First-principles data

Cu (space group Fm-3m), (430) surface, unreconstructed, vicinal to (110) by LDA on rescaled PBEsol geometries (remark: not checked against measurements) → work function 4.73 eV [measured: Cu (Fm-3m): work function 4.48 eV (approximate, photoelectric threshold)]